First-principles data

HSE06 run on BeZn7Te8 (Amm2), Hg incorporated on the Zn sublattice (site 1 of 4), 1 in 14 (remark: doubtful: it includes the strain energy of another functional's geometry) finished: substitution energy = 0.79 eV
PBEsol run on Ag4Al3 (I4mm), Sn incorporated on the Al sublattice (site 3 of 3), 1 in 15 finished: substitution energy = 0.55 eV
r²SCAN+SOC run on SrCa2Pt9 (C2/m), Mg incorporated on the Ca sublattice, 1 in 6 (remark: doubtful: it includes the strain energy of another functional's geometry) finished: substitution energy = 1.33 eV
r²SCAN+SOC run on Ti2ZnN (P63/mmc), Hf substituting for Ti, 1 in 16 finished: substitution energy = 0.34 eV
PBEsol run on Sc2PBi (P63/mmc), Sn incorporated on the Bi sublattice, 1 in 8 finished: substitution energy = 0.10 eV
PET-OMat-S (machine-learned potential) run on ScHfRhZn (P4mm), In incorporated on the Zn sublattice, 1 in 8 finished: substitution energy = 0.20 eV
HSE06 run on Ta3Nb5C4 (P3m1), Hf incorporated on the Ta sublattice (site 1 of 3), 1 in 12 (remark: doubtful: it includes the strain energy of another functional's geometry) finished: substitution energy = 0.11 eV
PET-OMat-S (machine-learned potential) run on ZrNbB2 (C2), C incorporated on the B sublattice (9-fold site), 1 in 14 finished: substitution energy = 1.15 eV
PBEsol run on rocksalt scandium monosulfide (Fm-3m), As incorporated on the Sc sublattice, 1 in 16 finished: substitution energy = 5.98 eV
PBEsol run on LaAu2ZnGa (I-4m2), Ag incorporated on the Au sublattice, 1 in 10 finished: substitution energy = 0.80 eV
r²SCAN+rVV10 run on CsCl-type cobalt aluminide, vanadium incorporated on the Co sublattice, 1 in 16 (remark: doubtful: the cells may be in different spin or electronic states, so their differences needn't come from the stated change) finished: substitution energy = 1.03 eV
r²SCAN run on NaBa4B3N6 (Im-3m), P substituting for N, 1 in 12 finished: substitution energy = 1.47 eV